DFT results

We ran a collision-limit estimate on r2SCAN-D4//PBE0-D3(BJ) on the gas-phase reaction [AlH2Me]2 → 2 AlH2Me (remark: not checked against measurements) and found that its upper-limit estimate of log10(k$_∞$ / s⁻¹) at T = 200 °C is 0.6, its upper-limit estimate of log10(k$_∞$ / s⁻¹) at T = 300 °C is 3.6 and its upper-limit estimate of log10(k$_∞$ / s⁻¹) at T = 400 °C is 5.6.
When the gas-phase reaction SnCpCl3 → SnCpCl2 + Cl is calculated with a collision-limit estimate on PBE0-D3(BJ) (remark: not checked against measurements), the upper-limit estimate of log10(k$_∞$ / s⁻¹) at T = 200 °C is -20.2, the upper-limit estimate of log10(k$_∞$ / s⁻¹) at T = 300 °C is -13.6 and the upper-limit estimate of log10(k$_∞$ / s⁻¹) at T = 400 °C is -9.0.
When the gas-phase reaction GeMe3(acac) → GeMe3 + acac (acac: acetylacetonato) is calculated with a collision-limit estimate on ωB97M(2)//PBE0-D3(BJ) (remark: not checked against measurements), the upper-limit estimate of log10(k$_∞$ / s⁻¹) at T = 200 °C is -16.7, the upper-limit estimate of log10(k$_∞$ / s⁻¹) at T = 300 °C is -10.3 and the upper-limit estimate of log10(k$_∞$ / s⁻¹) at T = 400 °C is -5.7.
When the gas-phase reaction Sb(NEt2)3 → Sb(NEt2)2 + NEt2 is calculated with a collision-limit estimate on ωB97M(2)//PBE0-D3(BJ) (remark: not checked against measurements), the upper-limit estimate of log10(k$_∞$ / s⁻¹) at T = 200 °C is -4.9, the upper-limit estimate of log10(k$_∞$ / s⁻¹) at T = 300 °C is -0.4 and the upper-limit estimate of log10(k$_∞$ / s⁻¹) at T = 400 °C is 2.8.
When the gas-phase reaction IrCl(CO)2 → Ir(CO)2 + Cl is calculated with a collision-limit estimate on r2SCAN-D4//PBE0-D3(BJ) (remark: not checked against measurements; spin-orbit coupling is treated only roughly), the upper-limit estimate of log10(k$_∞$ / s⁻¹) at T = 200 °C is -28.4, the upper-limit estimate of log10(k$_∞$ / s⁻¹) at T = 300 °C is -20.6 and the upper-limit estimate of log10(k$_∞$ / s⁻¹) at T = 400 °C is -15.2.
We ran a collision-limit estimate on CCSD(T)//PBE0-D3(BJ) on the gas-phase reaction NbFCl4 → NbCl4 + F (remark: not checked against measurements) and found that its upper-limit estimate of log10(k$_∞$ / s⁻¹) at T = 200 °C is -30.5, its upper-limit estimate of log10(k$_∞$ / s⁻¹) at T = 300 °C is -22.2 and its upper-limit estimate of log10(k$_∞$ / s⁻¹) at T = 400 °C is -16.3.
We ran a collision-limit estimate on PBE0-D3(BJ) on the gas-phase reaction [MoCp(CO)3]2 → 2 MoCp(CO)3 (remark: not checked against measurements) and found that its upper-limit estimate of log10(k$_∞$ / s⁻¹) at T = 200 °C is 3.4, its upper-limit estimate of log10(k$_∞$ / s⁻¹) at T = 300 °C is 6.6 and its upper-limit estimate of log10(k$_∞$ / s⁻¹) at T = 400 °C is 8.8.
We ran a collision-limit estimate on ωB97M(2)//PBE0-D3(BJ) on the gas-phase reaction GaBr3(OH2) → GaBr3 + H2O (remark: not checked against measurements) and found that its upper-limit estimate of log10(k$_∞$ / s⁻¹) at T = 200 °C is 8.7, its upper-limit estimate of log10(k$_∞$ / s⁻¹) at T = 300 °C is 10.0 and its upper-limit estimate of log10(k$_∞$ / s⁻¹) at T = 400 °C is 10.9.
When the gas-phase reaction ZrF3Cl → ZrF3 + Cl is calculated with a collision-limit estimate on ωB97M(2)//PBE0-D3(BJ) (remark: not checked against measurements), the upper-limit estimate of log10(k$_∞$ / s⁻¹) at T = 200 °C is -37.6, the upper-limit estimate of log10(k$_∞$ / s⁻¹) at T = 300 °C is -28.2 and the upper-limit estimate of log10(k$_∞$ / s⁻¹) at T = 400 °C is -21.6.
When the gas-phase reaction Ti(NMe2)3(SH) → Ti(NMe2)3 + SH is calculated with a collision-limit estimate on CCSD(T)//PBE0-D3(BJ) (remark: not checked against measurements), the upper-limit estimate of log10(k$_∞$ / s⁻¹) at T = 200 °C is -23.2, the upper-limit estimate of log10(k$_∞$ / s⁻¹) at T = 300 °C is -16.2 and the upper-limit estimate of log10(k$_∞$ / s⁻¹) at T = 400 °C is -11.2.
We ran a collision-limit estimate on ωB97M(2)//PBE0-D3(BJ) on the gas-phase reaction WOF4(NH2Me) → WOF4 + MeNH2 (remark: not checked against measurements) and found that its upper-limit estimate of log10(k$_∞$ / s⁻¹) at T = 200 °C is 4.7, its upper-limit estimate of log10(k$_∞$ / s⁻¹) at T = 300 °C is 6.9 and its upper-limit estimate of log10(k$_∞$ / s⁻¹) at T = 400 °C is 8.5.
When the gas-phase reaction RuCp(dmpd) → RuCp + dmpd (dmpd: 2,4-dimethylpentadienyl) is calculated with a collision-limit estimate on ωB97M-V//PBE0-D3(BJ) (remark: not checked against measurements; unsure, as CCSD(T) disagrees), the upper-limit estimate of log10(k$_∞$ / s⁻¹) at T = 200 °C is -34.0, the upper-limit estimate of log10(k$_∞$ / s⁻¹) at T = 300 °C is -24.4 and the upper-limit estimate of log10(k$_∞$ / s⁻¹) at T = 400 °C is -17.7.
When the gas-phase reaction SiMe2(OMe)2 → SiMe(OMe)2 + Me is calculated with a collision-limit estimate on ωB97M(2)//PBE0-D3(BJ) (remark: not checked against measurements), the upper-limit estimate of log10(k$_∞$ / s⁻¹) at T = 200 °C is -26.0, the upper-limit estimate of log10(k$_∞$ / s⁻¹) at T = 300 °C is -18.2 and the upper-limit estimate of log10(k$_∞$ / s⁻¹) at T = 400 °C is -12.8.
We ran a collision-limit estimate on CCSD(T)//PBE0-D3(BJ) on the gas-phase reaction Te(OSiMe3)2 → Te(OSiMe3) + OSiMe3 (remark: not checked against measurements) and found that its upper-limit estimate of log10(k$_∞$ / s⁻¹) at T = 200 °C is -13.1, its upper-limit estimate of log10(k$_∞$ / s⁻¹) at T = 300 °C is -7.3 and its upper-limit estimate of log10(k$_∞$ / s⁻¹) at T = 400 °C is -3.2.
When the gas-phase reaction B(nPr)Cl2 → BCl2 + nPr is calculated with a collision-limit estimate on CCSD(T)//PBE0-D3(BJ) (remark: not checked against measurements), the upper-limit estimate of log10(k$_∞$ / s⁻¹) at T = 200 °C is -27.5, the upper-limit estimate of log10(k$_∞$ / s⁻¹) at T = 300 °C is -19.2 and the upper-limit estimate of log10(k$_∞$ / s⁻¹) at T = 400 °C is -13.4.
We ran a collision-limit estimate on PBE0-D3(BJ) on the gas-phase reaction GaH2(SiMe3) → GaH2 + SiMe3 (remark: not checked against measurements) and found that its upper-limit estimate of log10(k$_∞$ / s⁻¹) at T = 200 °C is -13.0, its upper-limit estimate of log10(k$_∞$ / s⁻¹) at T = 300 °C is -7.7 and its upper-limit estimate of log10(k$_∞$ / s⁻¹) at T = 400 °C is -4.0.
When the gas-phase reaction MnCp(CO)2(PMe3) → MnCp(CO)2 + PMe3 is calculated with a collision-limit estimate on CCSD(T)//PBE0-D3(BJ) (remark: not checked against measurements; a ground state's spin is unsure), the upper-limit estimate of log10(k$_∞$ / s⁻¹) at T = 200 °C is -6.0, the upper-limit estimate of log10(k$_∞$ / s⁻¹) at T = 300 °C is -1.3 and the upper-limit estimate of log10(k$_∞$ / s⁻¹) at T = 400 °C is 1.9.
When the gas-phase reaction Ti(NHtBu)(NMe2)3 → Ti(NMe2)3 + NHtBu is calculated with a collision-limit estimate on CCSD(T)//PBE0-D3(BJ) (remark: not checked against measurements), the upper-limit estimate of log10(k$_∞$ / s⁻¹) at T = 200 °C is -21.4, the upper-limit estimate of log10(k$_∞$ / s⁻¹) at T = 300 °C is -14.2 and the upper-limit estimate of log10(k$_∞$ / s⁻¹) at T = 400 °C is -9.1.
When the gas-phase reaction Ir(MeCp)(C2H4)2 → Ir(MeCp)(C2H4) + C2H4 is calculated with a collision-limit estimate on PBE0-D3(BJ) (remark: not checked against measurements), the upper-limit estimate of log10(k$_∞$ / s⁻¹) at T = 200 °C is -3.8, the upper-limit estimate of log10(k$_∞$ / s⁻¹) at T = 300 °C is 0.1 and the upper-limit estimate of log10(k$_∞$ / s⁻¹) at T = 400 °C is 2.9.
When the gas-phase reaction [La(nPr)3]2 → 2 La(nPr)3 is calculated with a collision-limit estimate on ωB97M-V//PBE0-D3(BJ) (remark: not checked against measurements), the upper-limit estimate of log10(k$_∞$ / s⁻¹) at T = 200 °C is -1.4, the upper-limit estimate of log10(k$_∞$ / s⁻¹) at T = 300 °C is 2.2 and the upper-limit estimate of log10(k$_∞$ / s⁻¹) at T = 400 °C is 4.7.
When the gas-phase reaction BH2(OH) → BH(OH) + H is calculated with a collision-limit estimate on r2SCAN-D4//PBE0-D3(BJ) (remark: not checked against measurements), the upper-limit estimate of log10(k$_∞$ / s⁻¹) at T = 200 °C is -29.0, the upper-limit estimate of log10(k$_∞$ / s⁻¹) at T = 300 °C is -21.0 and the upper-limit estimate of log10(k$_∞$ / s⁻¹) at T = 400 °C is -15.3.
When the gas-phase reaction Y(NH2)3 → Y(NH2)2 + NH2 is calculated with a collision-limit estimate on r2SCAN-D4//PBE0-D3(BJ) (remark: not checked against measurements), the upper-limit estimate of log10(k$_∞$ / s⁻¹) at T = 200 °C is -24.3, the upper-limit estimate of log10(k$_∞$ / s⁻¹) at T = 300 °C is -16.8 and the upper-limit estimate of log10(k$_∞$ / s⁻¹) at T = 400 °C is -11.6.
We ran a collision-limit estimate on r2SCAN-D4//PBE0-D3(BJ) on the gas-phase reaction Si(OMe)3(OCH2CF3) → Si(OMe)3 + OCH2CF3 (remark: not checked against measurements) and found that its upper-limit estimate of log10(k$_∞$ / s⁻¹) at T = 200 °C is -33.9, its upper-limit estimate of log10(k$_∞$ / s⁻¹) at T = 300 °C is -24.4 and its upper-limit estimate of log10(k$_∞$ / s⁻¹) at T = 400 °C is -17.7.
When the gas-phase reaction Rh(EtCp)(CO)2 → Rh(EtCp)(CO) + CO is calculated with a collision-limit estimate on ωB97M-V//PBE0-D3(BJ) (remark: not checked against measurements; a ground state's spin is unsure), the upper-limit estimate of log10(k$_∞$ / s⁻¹) at T = 200 °C is -4.7, the upper-limit estimate of log10(k$_∞$ / s⁻¹) at T = 300 °C is -0.7 and the upper-limit estimate of log10(k$_∞$ / s⁻¹) at T = 400 °C is 2.1.